crystal & space group & system & functional & remark & result \\
\hline
(10-10)-oriented NbMo6 surface & R-3 & film thickness 6.8 Å & PBEsol & - & E_vac − EF 4.4 eV \\
(001)-oriented MgAgF4 surface & P2_1/c & film thickness 8.1 Å & LDA & - & DOS within ~0.2 eV of EF 0.717 states/eV per atom \\
AgTeF6 & Fm-3m & neutral F-site vacancy (VF), 32 atoms/cell & r2SCAN & - & average displacement of first-nearest-neighbor atoms away from the defect site -0.352 Å; largest displacement of a host atom 0.450 Å \\
(010)-oriented Cd2HgSeTe2 surface & Cmc2_1 & film thickness 3.9 Å & r2SCAN & - & specific surface energy 0.2 J m⁻² \\
(010)-oriented Cu2InSe2S surface & Cc & film thickness 11.7 Å & HSE06 & - & E_vac − EF 6.0 eV \\
(001)-oriented PdPS surface & P2_13 & film thickness 11.6 Å & r2SCAN & - & electron affinity χ 5.2 eV \\
CaOBr & - & sheet & HISS & - & IP 8.8 eV \\
TiNbV4 & F-43m & neutral vanadium-on-Ti antisite, 24 atoms/cell & LAK & - & DOS within ~0.4 eV of EF 1.679 states/eV per atom \\
ScTi2Ru3 & P4/mmm & neutral Ru-site vacancy (VRu) (next to 6 Ru and 8 Ti), 54-atom host supercell, chemical potentials taken from the elemental phases & optB88-vdW & doubtful: it includes the strain energy of another functional's geometry & formation enthalpy 2.6 eV \\
ordered Hf0.5Zr0.5B2 & P6/mmm & - & BEEF-vdW & - & DOS within ~0.2 eV of EF 0.110 states/eV per atom \\
MgMnSn & P4/nmm & - & r2SCAN & - & DOS within ~0.4 eV of EF 0.432 states/eV per atom; spin polarisation near the Fermi level -28.96 %; largest on-site spin moment 4.062 μ_B \\
delta-Pd2Al3 & - & Zr atom occupying an Al lattice site (ZrAl) (6-fold site), 11.1% Zr doping & MVS & - & DOS within ~0.4 eV of EF 0.308 states/eV per atom \\
Ba2RuFeO6 & Fm-3m & Mn atom occupying a Fe lattice site (MnFe), 1/4 substitution & PBEsol & not the ground state & largest on-site spin moment 3.434 μ_B \\
Ti2WCo3Ge3 & Amm2 & - & PET-OMat-S (machine-learned potential) & - & mean atomic volume 14 Å³ per atom \\
CsAsH & C2/m & - & PBEsol & without LO-TO splitting & top zone-centre optical mode 1940 cm-1 \\
(101)-oriented ScMo2Al4 surface & I4/mmm & film thickness 16.5 Å & SG4 & - & E_vac − EF 4.5 eV \\